Formula, Symmetry, Case, Theory, Remark, Result
"N2 on the unhydroxylated, clean rutile SnO2(110) slab", -, "molecular adsorbate, areal density 0.78 nm⁻²", rev-vdW-DF2//r²SCAN+rVV10, depends on the slab's thickness, "energy of adsorption, negative when adsorption is favorable -0.31 eV"
adsorbate-free Cu(111), -, "reaction F* + BF2* → BF3 (ligand's removal by a reducing agent's fragment; following BF3 → BF2* + F*; the grafted B is bonded to two Cu of the surface), 0.88 nm² surface cell", r²SCAN+rVV10, -, Bader charge of the reacting B atom at the transition state 1.75 e; Bader charge of the reacting F atom at the transition state -0.74 e
the product complex of the gas-phase ligand exchange WBr5 + GeH4 → WHBr4 + GeH3Br, -, doublet, ωB97X-D3(BJ), -, "S_rel (298 K, 1 bar, separated reactants as zero) -141.4 J/(mol K); overall charge on the first reactant's atoms by Hirshfeld (stockholder) partitioning -0.16 e; total spin population on the atoms of the first reactant 1.01"
isolated W adatom on Ta(110) under 3% biaxial compressive strain, -, -, r²SCAN+rVV10, not checked against measurements, hopping diffusion barrier E_hop along the lowest-barrier direction 0.728 eV
"hydroxylated monoclinic HfO2(-111), with 2.3 terminal OH, 2.3 bridging OH and 2.3 H2O per nm²", -, "Cl atom (no bond to the surface; accepting 3 H bonds from O) of reacted SiCl4 (split into Cl3Si (on Hf and O) and Cl (with no bond to the surface)), coverage 0.76 per nm²", r²SCAN ΔSCF on r²SCAN+rVV10 geometries, not checked against measurements; other products may be lower, "chemical shift ΔE_b of the chlorine 2p3/2 binding energy relative to chlorine bonded to silicon in SiCl4 vapour -4.49 eV; Cl 2p3/2 CLS in the initial-state approximation, relative to Cl bonded to Si in isolated SiCl4 molecules -3.24 eV; final-state contribution to the Cl 2p3/2 core-level shift relative to Cl bonded to Si in gas-phase SiCl4 -1.25 eV"
amorphous In-Ga oxide (In:Ga = 3:1), -, "O atom (bonded to 3 In and 1 Ga; 3.88 Å from the defect) at interstitial H (charge -1; as a hydroxyl; nearest metals Ga at 2.7 Å, Ga at 2.7 Å, In at 2.8 Å, In at 2.8 Å and Ga at 3.2 Å)", LAK on r²SCAN geometries, "such values missed their lab check; a learned potential made the glass; metals trap two of the electrons, and in HSE06 such forms are almost never as stable as charge +1; includes a lasting rearrangement of the glass", ¹⁷O QCC (C_Q) 2.33 MHz
wurtzite GaN, -, "lithium–manganese complex (Li_Ga–Mn_Ga), charge +1, spin 1/2, about Cs symmetry, nucleus: Mn with 4 N at 1.72 to 1.83 Å, part of the defect and with the most spin", r²SCAN on HSE06 geometries, "transition-metal guests' couplings missed their lab check; the ground state is unsure; may not be the lowest state of this charge; may be spin-contaminated; the orbital term is left out, and may be large", ⁵⁵Mn isotropic hyperfine coupling constant -119 MHz; uniaxial hyperfine parameter b of manganese-55 (defined by A∥ = a + 2b) -36.2 MHz
(0001) face of bare cobalt, -, "ordered monolayer of the carboxylic acid C13H10O2 (R-COOH → RCOO* + ½ H2, R = biphenyl-4-yl), 2-molecule cell, 4.76 molecules/nm²", optB88-vdW on rev-vdW-DF2 geometries, not checked against measurements; uncertain by about 0.2 μB, adsorption-induced change in the spin magnetic moment of the ferromagnetic slab -0.2 μB per molecule
(111)-oriented TiN with O on every N site of the next growth layer and H attached to one of every three such O atoms, -, "F atom (in C4HF5, which has no bond to the surface; bonded to C; F-C 1.34 Å) of reacted hexafluorobutadiene (split into C4HF5 (with H from the slab, with no bond to the surface) and HF (with H from the slab, with no bond to the surface)), θ = 1.08 nm⁻²", r²SCAN ΔSCF on r²SCAN+rVV10 geometries, "not checked against measurements; an idealized termination; other products may be lower; a charge-transfer final state, so the main line may lie higher", "ΔE_B(F 1s) + Φ(adsorbate-free surface), relative to gaseous C4F6 F bonded to C at 1.35 Å -2.88 eV; final-state (screening) part of the F 1s shift (relative to F bonded to C in gaseous C4F6, F-C 1.35 Å, after adding the adsorbate-free surface's work function) -0.80 eV"
H_i in a-HfO2/a-SiO2 between TiN(001) electrodes (+1.7 O/nm²), -, "4.0 Å from the electrode's outer plane at interface 1 (with the amorphous HfO2), in the amorphous HfO2, 8.6×10¹³ per cm²", LAK, one site in one model; includes a wider rearrangement of the stack; only one void was searched; not checked against measurements, "defect formation energy, E_F set by the metal electrode, μ from the total energy of the H2 molecule -0.13 eV"
clean Ge(100)-p(2×2) with buckled dimers, -, "Zn atom (bonded to 2 Ge of the surface) of the adsorbed product of the step ZnEt* → Zn* + Et* (earlier: ZnEt2 dissociates at its bond to Et), θ = 0.78 nm⁻²", r²SCAN+rVV10, the product may have lower forms, closest Zn–Ge contact distance to the surface 2.51 Å; largest Zn(adsorbate)–Ge(surface) bond distance 2.56 Å; vertical distance above the highest heavy atom of the adsorbate-free surface 0.5 Å
amorphous In-Ga-Zn oxide (In:Ga:Zn = 1:4:1), -, "Ga atom (neighbours O at 1.87, 1.87, 1.89, 2.00 and 2.26 Å; nearest metal Ga at 3.09 Å; 4.48 Å from the defect) at an O vacancy with one H 2.3 Å away (charge 0; as H on metal; the missing O was bonded to 1 In and 2 Ga; the metals nearest to the vacant site are Ga at 1.7 Å, Ga at 2.0 Å, In at 2.2 Å, Zn at 3.1 Å and Ga at 3.2 Å)", HSE06 on r²SCAN geometries, not checked against measurements; a learned potential made the glass; this method's Ga and In couplings were 30 to 70% too small in two measured radicals; the isotropic part lacks core polarization; this form is never the stable one in HSE06, ⁶⁹Ga isotropic hyperfine coupling constant 83.0 MHz; smallest-magnitude principal component of the ⁶⁹Ga HFC tensor 80.7 MHz; principal ⁶⁹Ga HFCC (middle in magnitude) 81.2 MHz; principal ⁶⁹Ga HFCC (largest in magnitude) 87.2 MHz
β-Si3N4(10-10) with 4.5 NH2 and 4.5 NH per nm², -, "band of the rock of CH3 bonded to Si (mixed with the antisymmetric Si-C stretch of CH3 bonded to Si; motion of the slab's own bonds; the 3rd highest in wavenumber of 3 such; 2 modes per cell) at the reacting site after the step N-H* + SiMe3(NMe2) → N-SiMe3* + HNMe2, 1.3 nm² cell", r²SCAN+rVV10, "not checked against measurements; the product may have lower forms; less sure, as it couples to atoms that were held", surface-normal component of the infrared intensity per cell 2.0 km/mol
ordered AlSb0.125As0.875, F-43m, "barium-for-aluminum substitution, ordered alloy, 16e site, 4 As neighbours at a mean 2.48 Å", DD-RSH-CAM, a charge may not be stable; this method missed its lab check, (+1/0) defect level above the top of the valence band 0.26 eV; donor ionization energy (+1/0) 1.52 eV; acceptor ionization energy (0/-1) 0.80 eV; (0/-1) defect level below the bottom of the conduction band 0.98 eV
transition state of the gas-phase ligand exchange Rh(hfac)(CO)2 + SiH(CH3)3 → RhH(CO)2 + Si(CH3)3(OC(CF3)(CHC(CF3)(O))), -, singlet path; hfac: hexafluoroacetylacetonate, ωB97X-D3(BJ), -, magnitude of ν_imag 148 cm^-1; length of the additional Rh-Si bond between the two reactants 2.87 Å; order of the additional rhodium-silicon bond between the two reacting species from Mayer analysis 0.20; overall charge on the first reactant's atoms by Hirshfeld (stockholder) partitioning -0.05 e
interstitial Cu atom diffusing along the (10-13) twin boundary of WC-prototype TaN, -, -, DFT (PBEsol), not checked against measurements; a path might leave an antisite behind, "lowest-direction migration energy relative to bulk -2.85 eV; migration barrier in the easiest direction minus the bulk's, plus the segregation energy -8.17 eV"